tungsten molybdenum nitride W2MoN3 (P-62m), (10-10) surface plane, 12.9 Å thick film / DFT-PBE / theoretical band gap Eg 0.00 eV
Mg3ZnO4 (Cmmm) / hybrid DFT (HSE06) / theoretical band gap Eg 5.28 eV
ordered Cd0.5Hg0.5Se (P3m1), (11-20) surface plane, 6.6 Å thick film / DFT-PBE / theoretical band gap Eg 1.32 eV
LiSbTe2 (P-3m1), (10-10) surface, 14.8 Å film / DFT (r2SCAN) / theoretical band gap Eg 1.00 eV
Sn2Sb2SeTe4 (Cm) / DFT-PBE / theoretical band gap Eg 0.00 eV
Cs3HF2 (Immm), (001) surface, 6.4 Å film / PBEsol+D3(BJ) / theoretical band gap Eg 2.78 eV
potassium thallium iodide KTlI2 (P4/mmm) / DFT-PBE / theoretical band gap Eg 2.60 eV
ceria (CeO2) (Fm-3m), (111) surface, 9.5 Å film / HSEsol / theoretical band gap Eg 3.39 eV; vs experiment: bulk CeO2 (Fm-3m): band gap = 3.19 eV
Ge3STe2 (Cm) / hybrid DFT (HSE06) / theoretical band gap Eg 0.72 eV
zinc-blende Si0.5Ge0.5, (110) surface plane, film thickness: 9.8 Å, termination: H / DFT-PBE / theoretical band gap Eg 1.11 eV; vs experiment: Si0.5Ge0.5 (alloy, amorphous): optical gap = 1.45 eV (film, hydrogenated a-Si,Ge:H, about 50 at.% Ge, glow discharge, Tauc plot)
ordered WS1.2Se0.8 (Cm), isolated sheet, N = 2 layers / PBE+D3(BJ) / theoretical band gap Eg 1.33 eV
Tl2Ga2SeS3 (Pma2) / hybrid DFT (HSE06) / theoretical band gap Eg 1.10 eV